Compound; System; Theory; Remark; Quadrupole coupling C_Q of ¹⁷O [MHz]
InGaZnO4 (amorphous, low density, 5.53 g/cm³); "O atom (bonded to 1 In and 2 Ga; 3.13 Å from the defect) at an O vacancy (charge +2; the missing O was bonded to 1 Ga and 2 Zn; nearest metals Zn at 2.3 Å, Ga at 2.3 Å, Ga at 3.0 Å, Zn at 3.2 Å and Ga at 3.8 Å)"; LAK on r2SCAN geometries; "such values missed their lab check; a learned potential made the glass; includes a lasting rearrangement of the glass"; 4.67